Computed values

PET-MAD-S 1.6 (machine-learned potential) run on In5P2As3 in Imm2 (remark: without LO-TO splitting) finished: highest-frequency Γ mode without LO–TO splitting = 315 cm^-1